According to binary-encounter-Bethe (BEB) theory on G0W0 levels//ωB97X-D3(BJ), gaseous Al(C5Me5)Me (name: methyl(pentamethylcyclopentadienyl)aluminium) (remark: this method missed its lab check) has a peak total electron-impact ionization cross section of 34.2 Å².
At the HSE06 on r2SCAN geometries level, an O atom (bonded to 3 Ga; 2.45 Å from the defect) at an O vacancy holding one H (charge -1; as H on metal; the missing O was bonded to 2 Ga and 2 Zn; nearest metals Ga at 1.6 Å, Ga at 2.1 Å, Zn at 2.4 Å, Zn at 3.3 Å and Zn at 3.4 Å) in Ga-Zn-O in the amorphous phase (Ga:Zn at. ratio 2:1) (remark: such values missed their lab check; a learned potential made the glass; metals trap two of the electrons; includes a lasting rearrangement of the glass) shows a quadrupole coupling C_Q of ¹⁷O of 5.28 MHz.
At the HSE06 level, a Mo dopant on a Ti site in rhombohedral BaTiO3 (remark: a charge may not be stable; less sure for a partly filled d or f shell; the carriers may be the host's own; the host's gap is unsure) shows a transition level above valence band (-1/-2) of 3.46 eV and a transition level below conduction band (-1/-2) of 0.70 eV.
At the r²SCAN level, the lanthanum adatom on the Si termination of ThSi2-type LaSi2(101) (lowest-energy surface reconstruction found within the (1×1) cell) (remark: not checked against measurements; its lowest form is La on Si's site plus Si adatom; a lower path may exist; uses lower magnetic states in which it wasn't relaxed; this form of the face wouldn't be stable in equilibrium) shows a Vineyard attempt frequency (across [010]) of 40 THz and a magnitude of the saddle's imaginary frequency (across [010]) of 1.3 THz.
At the LAK on r2SCAN geometries level, an H atom (of a hydroxyl; nearest O at 1.009 and 1.64 Å; its O has In at 2.11 Å (which has 5 O), In at 2.28 Å (5 O), In at 2.36 Å (5 O)) at an O vacancy holding two H (charge +2; as one H on metal and a hydroxyl; the missing O was bonded to 3 In; nearest metals In at 1.9 Å, In at 2.3 Å, In at 2.7 Å, Zn at 3.3 Å and Zn at 3.4 Å) in In-Zn-O in the amorphous phase (In:Zn at. ratio 1:1) (remark: such values missed their lab check, which had only other elements; a learned potential made the glass; includes a lasting rearrangement of the glass) shows a quadrupole coupling C_Q of ²H of 0.176 MHz and a field-gradient asymmetry η of 0.12.
At the DD-PBE0 on HSE06 geometries level, a complex of an O dopant on a N site and a Zr dopant on an Al site in AlN (charge +1, spin 1/2, about Cs symmetry, nucleus: Al with 4 N at 1.87 to 1.90 Å, 3.3 Å from the atom with the most spin) (remark: the isotropic part lacks core polarization) shows an isotropic ²⁷Al hyperfine coupling a of 19.6 MHz and an axial ²⁷Al hyperfine coupling b (A∥ = a + 2b) of 1.51 MHz.
At the r2SCAN with semicore states level, a Zn atom (bonded to 5 O at 2.03 to 2.22 Å) in a-InGaZnO (In:Ga:Zn = 3:1:1) (undefected host, quenched structure no. 6) (remark: such values missed their lab check; a learned potential made the glass) shows a quadrupole coupling C_Q of ⁶⁷Zn of 16.7 MHz.
According to r2SCAN on r2SCAN+rVV10 geometries, the reaction In-O + NH3 → In-NH2 + H-O of one molecule with one In-O bond in non-crystalline InGaZnO4 (one typical site: 2.14 Å bond, attacked In with 6 O neighbors, leaving O with 1 Ga and 2 In neighbors, angles to the bond 120° and 131°) (remark: not checked against measurements; a learned potential made the glass; other bonds change too; the search is unsure in glasses with a metal) has an energy of the molecule beside the bond before it reacts (relative to the free gas and the empty glass) of 1.99 eV.
According to rev-vdW-DF2, interstitially dissolved nitrogen just under the stepped (211) face of iridium (weakest-bound of 7 N_ads per cell (9.6 nm⁻²) taken to its lowest-energy N_sub site ≤ 2.15 Å deep, the rest remaining N_ads) (remark: this method missed its lab check on pure metals; reference state: metastable, as a structure with two adatoms bonded lies lower) has an energy relative to N on the surface of 1.13 eV.
At the HSE06 level, a complex of a Ti dopant on a Hf site and an O interstitial in monoclinic HfO2 (charge +1, spin 1/2, about C1 symmetry, nucleus: Hf with 8 O at 2.08 to 2.35 Å, 2.17 Å from the atom with the most spin) shows a net spin on the atom (in its Voronoi cell) of -0.012 electrons, a net p spin on the atom (in its PAW sphere) of -0.001 electrons and a net d spin on the atom (in its PAW sphere) of -0.012 electrons.
At the DD-r2SCAN level, C on B's site next to Mg on B's site in BN in F-43m (in its lowest form at each charge) (remark: not checked against measurements) shows a relaxation volume (charge -2, Fermi level at the valence band top) of 13.9 Å³, a relaxation volume (charge -2, Fermi level at the conduction band bottom) of 12.7 Å³, a slope of the formation energy with tensile biaxial strain in the (001) plane (charge -2, Fermi level at the valence band top, minimum over orientations) of -609 meV/%, a slope of the formation energy with tensile biaxial strain in the (001) plane (charge -2, Fermi level at the valence band top, maximum over orientations) of -517 meV/%, a slope of the formation energy with tensile strain under uniaxial stress along [110] (charge -2, Fermi level at the valence band top, minimum over orientations) of -377 meV/% and a slope of the formation energy with tensile strain under uniaxial stress along [110] (charge -2, Fermi level at the valence band top, maximum over orientations) of -160 meV/%.
At the ωB97M-V/C-PCM//B3LYP-D4 level, the aqueous cleavage of the Si-Ge bond of SiH2-Ge on an edge of a ten-atom cage cut from silicon and capped with H, as on a (100) face, with Si elsewhere (a cluster model of SiGe) by OH⁻ (3 further explicit waters, etchant at 1 mol/L, direct path with no adduct) (remark: this method missed its lab check) shows a Gibbs energy of the reactant complex relative to the separated reactants (25 °C) of 43.3 kJ/mol, a Gibbs energy of the first transition state relative to the separated reactants (Si-O forms, Si-Ge breaks and H transfer, 25 °C) of 49.2 kJ/mol, a Gibbs energy of the intermediate relative to the separated reactants (with the bond broken and a new group on the center, 25 °C) of -7.6 kJ/mol, a Gibbs energy of the second transition state relative to the separated reactants (H transfer, 25 °C) of 18.2 kJ/mol and a Gibbs energy of the product complex relative to the separated reactants (25 °C) of -29.1 kJ/mol.
At the rev-vdW-DF2 level, an ordered monolayer of the silanetriol C6H8O3Si (O-H* + R-Si(OH)3 → O-Si(OH)2R* + H2O, R = phenyl) on fully OH-capped 4H-SiC(0001) surface, one OH per topmost Si (4.07 molecules/nm², 2 per cell) (remark: not checked against measurements; on the hexagonally stacked one of this polytype's two terraces; the silanes aren't cross-linked) shows a reaction energy per molecule (from the uncoated surface and the gas, negative if favourable) of -0.34 eV and a reaction energy per area (from the uncoated surface and the gas, negative if favourable) of -1.4 eV/nm².
At the LAK level, V_O defect in a stack of m-HfO2(010) sandwiched between TiN(001) electrodes, with added O at an areal density of 7.5 nm⁻² (in the m-HfO2 dielectric, 4.5 Å from the terminating plane of the electrode at interface 2, first shell of 4 Hf, density per area 9.4×10¹³ cm⁻²) (remark: one site in one model; includes a wider rearrangement of the stack; not checked against measurements) shows a formation energy at the electrode's Fermi level (against O2 molecules) of 5.28 eV, a scavenging energy to move this site's O into the electrode (negative if favourable) (on an inner site of the electrode's N, which is pushed towards the interface or into it) of 4.70 eV, a scavenging energy to move this site's O into the electrode (negative if favourable) (in a vacancy of N that the electrode already has) of 0.09 eV and an energy to move this site's O to the nearer interface (negative if favourable) of 3.02 eV.
At the DD-PBE0 on HSE06 geometries level, Mg on Hf's site next to W on Hf's site in HfZrO4 in Pc (polar orthorhombic phase, Hf and Zr in alternate (001) planes, charge +1, spin 1/2, about C1 symmetry, nucleus: Zr with 7 O at 2.02 to 2.28 Å, 2.28 Å from the atom with the most spin) shows a quadrupole coupling eQVzz/h of ⁹¹Zr of -33.9 MHz and a net spin on the atom (in its Voronoi cell) of -0.011 electrons.
According to PBEsol ΔSCF on r2SCAN+rVV10 geometries, a surface Ta atom (bonded to 3 N, and to 2 C and 2 O of the adsorbate; 0.1 Å above the adsorbate-free surface's top heavy atom) beside reacted Mo(CO)6 (split into C5MoO5 (on Ta) and CO (on Ta)) on bare θ-TaN(0001), ending in Ta (adsorption density 1.12 nm⁻²) (remark: its lab check passed, but had no case like this; the surface is metastable, as it has a lower form; other products may be lower) has a core-level Ta 4f7/2 binding-energy shift (relative to the substrate's own line) of -0.15 eV.